DFT results

| compound | space group | system | experimental value | theory | remark | result |
|---|---|---|---|---|---|---|
| ordered Ba0.5Sr0.5TiO3 | No. 123 | 1 + 1 superlattice | - | revPBE | - | m_e* 0.57 m0 |
| La2MnCoSiGe | No. 6 | 2 + 2 superlattice | - | SevenNet-l3i5 (machine-learned potential) | - | average volume per atom 21 Å3/atom |
| PtClBr | - | atomically thin sheet, two layers, turned 180°, Br over Br | - | PW91 | - | electronic density of states near the Fermi level (within about 0.2 eV) 1.883 states/eV per atom |
| ordered W0.5Mo0.5STe | No. 156 | - | - | PBE+rVV10L | - | average volume per atom 21 Å3/atom |
| Ni3Sn2BiSb | No. 8 | 1 + 1 superlattice | - | LDA | - | electronic density of states near the Fermi level (within about 0.4 eV) 0.468 states/eV per atom |
| GeSSe | - | atomically thin sheet, two layers, turned 180°, Se over Se | - | PBE+D3(BJ) | - | interlayer binding energy E_b of the two sheets 0.355 J m-2 |
| cubic lanthanum aluminum oxide | - | - | a = 3.78 Å (perovskite); LaAlO3 (perovskite, R-3c): density = 6.532 g/cm³ (from unit-cell volume) | GGA-PBE | - | lattice parameter along the a axis 3.811 Å; density ρ 6.418 g/cm³; average nearest-neighbor distance 2.063 Å; avg. distance from Al to its 6 NNs 1.905 Å |
| InBAl2Sb2AsP | Pmm2 | 1 + 1 superlattice | - | MACE-MPA-0 (machine-learned potential) | - | K_0 63 GPa |
| GeBi2SeTe3 | - | atomically thin sheet, two layers, turned 180°, Se over a deeper Te | - | HSE03 | doubtful: it includes the strain energy of another functional's geometry | interlayer binding energy E_b of the two sheets -0.021 J m-2 |
| tantalum(IV) sulfide | - | atomically thin sheet | - | LDA | - | electronic density of states near the Fermi level (within about 0.2 eV) 0.730 states/eV per atom |
| tin(IV) sulfide | - | atomically thin sheet | - | r2SCAN+D3(BJ) | - | ΔH_f -0.5 eV/atom |
| silver tantalate | No. 167 | - | - | GGA-PBEsol | - | ΔH_f -2.0 eV/atom |